ZrGe2O6(10-11) slab (P-31m); r2SCAN+rVV10; specific surface energy 1.48 J m-2
YAg16In7B8S32 (I-4), (110) surface; r2SCAN meta-GGA; specific surface energy 0.37 J m-2
TaBe12(100) slab (I4/mmm); r2SCAN meta-GGA; specific surface energy 2.53 J m-2
Ti2CuGa(211) slab (P4/mmm); r2SCAN meta-GGA; specific surface energy 1.99 J m-2
Zr8N5(22-1) slab (C2/m); r2SCAN meta-GGA; specific surface energy 2.08 J m-2
KAu2Zn2(105) slab (I4/mmm); r2SCAN+rVV10; specific surface energy 0.74 J m-2
ludwigite-type Ni2GaO2(BO3), (201) slab; r2SCAN+U (remark: may be polar); specific surface energy 1.34 J m-2
A15 Ta3Sb(221) slab; r2SCAN meta-GGA; specific surface energy 2.14 J m-2